At the DFT-HSE06 level, a Si dangling bond (backed by two O and one Si) with Al in place of the Si near the interface of SiO2 on Si(001) (model 2) (a-SiO2 side of interface 1, d = 0.9 Å) (remark: one site in one model; shallow levels aren't counted; the defect moves or rebonds away from this site; the carrier is trapped on other atoms nearby) shows a stable defect charge at EF − EV = 0, with EV that of Si of 0.00 e and a charge state of lowest formation energy at the Si conduction band minimum of -1 e.
At the TASK level, S on the Si site near the interface of Si4O5N2 on Si(001) (2.9 angstroms inside the silicon from interface 1) (remark: one site in one model; shallow levels aren't counted) shows a stable defect charge at EF − EV = 0, with EV that of Si of 1 e and a charge state of lowest formation energy at the Si conduction band minimum of 0.00 e.